Computed values

Compound; Symmetry; Case; Theory; Remark; Computed band-gap energy [eV]; expt.
rhombohedral CdAl4As4S; R3m; -; DFT (PBEsol); -; 1.5; -
tetragonal Cu2GaSbSe4; I-42m; -; CAM-B3LYP; -; 2.7; -
rhombohedral ordered Ba0.5Ca0.5Se; R-3m; on the lattice of BaCaTe2; HSE06 hybrid DFT; -; 3.1; -
cubic RuPt; Pm-3m; on the lattice of RuAl; mBEEF; -; 0.0; -
hexagonal SrZnOS; P6_3mc; -; BLYP; -; 2.8; -
tetragonal IrIn6; P4/mmm; -3% biaxial strain in the (001) plane; HSE06 hybrid DFT; -; 0.0; -
sudovikovite (PtSe2); -; -; SCAN+rVV10; doubtful: the gap is so narrow that the bands may be crossed or inverted; 0.1; PtSe2 (1T, P-3m1): band gap 0.62 eV (film, bilayer, scanning tunneling spectroscopy)
rhombohedral Y3C; R-3c; -; LDA (VWN); -; 0.0; -
monoclinic Au4H4SeS3; Cm; -; HSE06+D3(BJ); -; 2.5; -
AlB2-type ZrB2; -; -; HSE03; -; 0.0; -
rhombohedral ZnAlInTiO6; R3; -; DFT-LDA; -; 2.8; -
rhombohedral WS2; -; +2.4% uniaxial strain along [1-100], other dimensions held; DD-RSH-CAM; -; 1.4; unstrained WS2 (3R, R3m): optical gap 2.07 eV
cubic Cu3N; -; +0.75% biaxial strain in the (001) plane; HSE06 hybrid DFT; -; 1.0; unstrained Cu3N (anti-ReO3, Pm-3m): optical gap 1.92 eV (UV-vis absorption)
tetragonal ordered AlP0.4As0.6; I-4m2; -; PBE0; -; 2.8; -
tetragonal Sc2Au3Cu; P4mm; -; r2SCAN meta-GGA; -; 0.0; -
hexagonal LiAgRuH6; P-6m2; on the lattice of LiInRuH6; HSEsol+SOC; -; 0.0; -